| formula | space group | system | functional | remark | result |
|---|---|---|---|---|---|
| Ca2AuO2Br | R-3m | - | MGGAC | - | mean electron mass 0.56 m_e |
| Ga<sub>3</sub>CuGd(1 0 0) surface | No. 107 | thickness t = 4.1 Å | DFT-HSE06 | doubtful | density of states within about 0.2 eV of the Fermi level 0.264 states/eV per atom |